According to r2SCAN meta-GGA, VFeRhZn (F-43m) has a formation energy of -0.23 eV atom⁻¹.
According to r²SCAN+rVV10, KPb2(CO3)2F (P63/mmc) has an ab-plane effective electron mass of 0.76 m_e and a me* along c of 0.40 m_e.
At the r2SCAN meta-GGA level, Ti2V4Zn3N3 (C2/c) shows an electric field gradient Vzz at Ti of 2.05 ×10²¹ V/m², a Ti quadrupolar asymmetry parameter ηQ of 0.23, an unsigned quadrupole coupling constant (QCC) of Ti of 12.2 MHz and a highest NQR transition frequency for Ti of 2.61 MHz.
According to r²SCAN+U+rVV10, TlCaTiCl6 (C2/c) has an effective DOS Nv (T = 300 K) of 3.5e+20 per cm³, an E(VB) − E(VB−1) in the spin channel of the valence-band maximum of 0.00 eV and a ΔE to VB top of opposite spin of 0.91 eV.
According to r2SCAN meta-GGA, Rh3Th (Pm-3m) has an ε″ (interband, 3 eV) of 6.3 and an ε″ (interband, 5 eV) of 21.
At the r²SCAN+rVV10 level, CaLa2P2 (P4/mbm) shows a worst-axis resistivity scaling figure of merit ρ0 × λ of 62.0 ×10⁻¹⁶ Ω m².
According to r2SCAN meta-GGA, CaHfLa2O6 (R3) has a cohesive energy per atom with spin-orbit coupling (SOC) of 6.94 eV atom⁻¹.
At the r2SCAN meta-GGA level, Ag4Al2Mg (R-3m) shows an atomic volume of 17.7 Å3/atom.
According to r2SCAN meta-GGA, Ru2IrO6 (P321) has an occupation n_4d per Ru atom of 6.0, a DOS-weighted average of E − EF over occupied Ru 4d states of -3.56 eV, an occupation n_5d per Ir atom of 6.7, a DOS-weighted average of E − EF over occupied Ir 5d states of -3.63 eV, an occupation n_2p per O atom of 4.8 and a DOS-weighted average of E − EF over occupied O 2p states of -5.18 eV.
At the r²SCAN shifted to the HSE06 gap level, IrPTe (P213) shows a 589 nm absorption coefficient due to k-conserving transitions of 0.00 per μm and a maximum theoretical PV efficiency for a 0.5-micrometer-thick absorber (direct absorption only) of 10.9 %.
At the r²SCAN+U level, CoLi3MnNiO6 (C2) shows a maximum spin moment within an atomic sphere of 2.66 Bohr magnetons.
At the r²SCAN+rVV10 level, Hg2ZrS2 (P-3m1) shows an ab-plane effective electron mass of 0.32 m_e and a me* along c of 1.8 m_e.
At the r2SCAN meta-GGA level, Cu2MgRuY4 (R-3m) shows a shear modulus of elasticity of 26.3 GPa, a Young's modulus of 70.0 GPa, a Poisson's ratio of 0.33, a calculated density of 5.72 g/cm^3, a bulk modulus of 69.8 GPa and a universal anisotropy of 0.23.
According to r2SCAN meta-GGA, Ba3GaGe3 (Imm2) has a shortest Ga–Ge distance of 2.52 Å, a shortest Ge–Ge bond length of 2.60 Å, a shortest Ba–Ge distance of 3.44 Å and a shortest Ba–Ga distance of 3.46 Å.
At the r2SCAN meta-GGA level, AsSbSc4Se2 (P2/m) shows a bulk modulus B0 of 81 GPa.
At the r2SCAN meta-GGA level, TaW (Pm-3m) shows an ε″ (interband, 0.5 eV) of 16, an ε″ (interband, 0.75 eV) of 16, an ε″ (interband, 1 eV) of 19, an ε″ (interband, 1.25 eV) of 21, an ε″ (interband, 1.5 eV) of 22 and an ε″ (interband, 2 eV) of 14.